compound & symmetry & experiment & theory & result \\
\hline
Co2Pt2GeSi3 & Pm & - & MACE-MPA-0 (machine-learned potential) & Hill-averaged shear modulus GH 79.75 GPa; polycrystalline Young's modulus (Hill) 208.5 GPa \\
monoclinic HfTi2ZrN4 & P2/m & - & PET-OMat-S (machine-learned potential) & Hill-averaged shear modulus GH 141.9 GPa; polycrystalline Young's modulus (Hill) 358.1 GPa; Voigt-Reuss-Hill Poisson ratio ν_VRH 0.261; aggregate compressional wave velocity VP 7.367 km/s; polycrystalline transverse sound velocity 4.188 km/s; θD from elastic constants 626.9 K \\
BP & P-6m2 & BP (F-43m): shear modulus 136 GPa, Young's modulus 324 GPa & rev-vdW-DF2 & Hill-averaged shear modulus GH 47.15 GPa; polycrystalline Young's modulus (Hill) 116.0 GPa; elastic constant C11 403.6 GPa; elastic constant C12 110.9 GPa; elastic constant C13 -1.02 GPa \\
cubic lithium bismuthide & - & - & PET-OMat-S (machine-learned potential) & Hill-averaged shear modulus GH 19.55 GPa; polycrystalline Young's modulus (Hill) 47.35 GPa; elastic constant C11 36.43 GPa; elastic constant C12 22.71 GPa; elastic constant C44 38.10 GPa; Voigt-Reuss-Hill Poisson ratio ν_VRH 0.211 \\
rhombohedral TiTaO4 & R-3m & - & CHGNet 0.3.0 (machine-learned potential) & Hill-averaged shear modulus GH 80.03 GPa; polycrystalline Young's modulus (Hill) 217.3 GPa; elastic constant C11 351.6 GPa; elastic constant C12 168.9 GPa; elastic constant C13 227.9 GPa; elastic constant C33 351.0 GPa \\
monoclinic CsLuC2O6 & C2/c & - & PBEsol & Hill-averaged shear modulus GH 23.47 GPa; polycrystalline Young's modulus (Hill) 58.48 GPa; Voigt-Reuss-Hill Poisson ratio ν_VRH 0.246; aggregate compressional wave velocity VP 3.845 km/s; polycrystalline transverse sound velocity 2.232 km/s \\
trigonal PbSi4C5 & P3m1 & - & PET-OMAD-S (machine-learned potential) & Hill-averaged shear modulus GH 128.9 GPa; polycrystalline Young's modulus (Hill) 313.4 GPa; elastic constant C11 379.5 GPa; elastic constant C12 98.02 GPa; elastic constant C13 61.91 GPa; elastic constant C33 448.4 GPa \\
trigonal NaInBr4 & P3m1 & - & LDA & Hill-averaged shear modulus GH 9.94 GPa; polycrystalline Young's modulus (Hill) 27.05 GPa; elastic constant C11 42.89 GPa; elastic constant C12 23.50 GPa; elastic constant C13 28.07 GPa; elastic constant C33 48.07 GPa \\
tetragonal TiWCo6 & P4/mmm & - & EAM (force field) & Hill-averaged shear modulus GH 42.23 GPa; polycrystalline Young's modulus (Hill) 117.0 GPa; elastic constant C11 175.8 GPa; elastic constant C12 163.4 GPa; elastic constant C13 165.0 GPa; elastic constant C33 197.7 GPa \\
rhombohedral AgBiF4 & R-3m & - & PBE+D3 & Hill-averaged shear modulus GH 24.38 GPa; polycrystalline Young's modulus (Hill) 65.21 GPa; elastic constant C11 118.8 GPa; elastic constant C12 60.65 GPa; elastic constant C13 45.00 GPa \\
rhombohedral Ga6InAs3Sb4 & R3m & - & PET-OMat-S (machine-learned potential) & Hill-averaged shear modulus GH 26.80 GPa; polycrystalline Young's modulus (Hill) 67.44 GPa; elastic constant C11 83.48 GPa; elastic constant C12 28.53 GPa; elastic constant C13 24.10 GPa; elastic constant C33 98.56 GPa \\
tetragonal TiTaCo2 & P4/mmm & - & PET-OMat-S (machine-learned potential) & Hill-averaged shear modulus GH 61.30 GPa; polycrystalline Young's modulus (Hill) 166.0 GPa; elastic constant C11 262.8 GPa; elastic constant C12 142.1 GPa; elastic constant C13 154.7 GPa; elastic constant C33 283.8 GPa \\